Calculated properties

Crystal & Case & Theory & Remark & Result \\
\hline
180° polarization domain wall on (31-40) in wurtzite-structure GaN & IDB* inversion domain boundary, kinks every 3½ unit cells, wall step by motion of these kinks, biaxial strain of -1% normal to the c axis & r2SCAN+rVV10 & - & mean Ga bond length inside a domain 1.934 Å; average bond length of Ga at the domain wall 1.927 Å; mean gallium bond length at the transition state of the moving domain wall 1.925 Å \\
perovskite SrTiO3 supercell of 8 formula units with 1 Ti replaced by Ga and another 1 by Nb & lowest in energy of the arrangements tried, cell shape and volume relaxed, space group P1 & r2SCAN+rVV10 & not checked against measurements & mean gallium–ligand distance 1.977 Å; shortest Ga–ligand distance 1.972 Å; effective coordination number of Ga 6; maximum Ga displacement from the ideal position 0.02 Å; maximum O displacement from the ideal position 0.28 Å \\